Experimentally, ZnS (P63mc) has a band gap of 3.84 eV (6H). At the r2SCAN+D4 level, 6H-zinc sulphide (P63mc before relaxation) shows a calculated direct band gap of 2.779 eV.
According to PBE+D3(BJ), MoReSn2S8 (P3m1) (-2.4% uniaxial strain along [11-20]) has an average lateral strain of 0.635 %.
At the PBE level, an atomically thin sheet of germanium monoselenide (GeSe) shows a lowest Γ-point phonon frequency excluding acoustic modes (imaginary reported as negative) of 73.71 cm^-1.
At the B3PW91 level, GaB3As3Sb (Pmm2) shows a calculated direct band gap of 1.511 eV.
According to PBEsol, Yb2Ti2O7 (Fd-3m) (+4.5% biaxial strain in the (001) plane, other dimensions held) (remark: without LO-TO splitting) has an ω_max(Γ) of 725 cm^-1.
According to MACE-MPA-0 (machine-learned potential), TiTaN₂ (R3̄m) has a bulk modulus B0 of 270 GPa.
At the PBE level, Rb₂CdHfTe₄ (P6̄m2) (remark: doubtful) shows a near-Fermi-level density of states (DOS, window half-width ≈ 0.2 eV) of 0.665 states/eV per atom.
At the LAK level, Sr₂Ti₂Bi₂OF₂ (I4/mmm) (remark: doubtful: it includes the strain energy of another functional's geometry) shows a ΔEf of -2.29 eV atom⁻¹.
At the PBEsol level, Sc2InGaO6 (P-3m1) (-1% biaxial strain in the (0001) plane) shows a ΔE vs. the undeformed cell of 3.412 meV atom⁻¹ and an average of the two in-plane principal stresses (tension taken as positive) of -4.282 GPa.
According to r²SCAN, TiNbMo2 (Imm2) (+1.6% uniaxial strain along [100]) has a near-Fermi-level density of states (DOS, window half-width ≈ 0.2 eV) of 0.823 states/eV per atom, an average band velocity magnitude at EF of 4.268 10⁵ m/s, a ΔE vs. the undeformed cell of 2.672 meV atom⁻¹ and a uniaxial stress (+ tensile, − compressive) of 3.585 GPa.
At the MACE-MPA-0+D3(BJ) (machine-learned potential) level, Hf3TiO8 (P-43m) shows a bulk modulus B0 of 231 GPa.
At the r²SCAN level, HfRu₃AlN₃ (P6̄m2) shows a cell volume per atom of 11.8 Å³ per atom.
At the LDA level, HfNb₇N₈ (P2/m) shows a near-Fermi-level density of states (DOS, window half-width ≈ 0.4 eV) of 0.397 states/eV per atom.
In the lab, AgCl (Fm-3m) shows a static permittivity of 11.2 (293 K, at 10 kHz). At the PBEsol level, B1 silver(I) chloride (initial structure: rock salt) shows a static dielectric constant ε0 of 12.2.
According to PBE, rock salt mercuric sulfide (under an applied pressure of 8 GPa) has a near-Fermi-level density of states (DOS, window half-width ≈ 0.2 eV) of 0.411 states/eV per atom and an average band velocity magnitude at EF of 5.700 10⁵ m/s.
At the PBE level, ordered Sn₀.₅Si₀.₅HfO₄ (Immm) shows a calculated band gap Eg of 2.05 eV.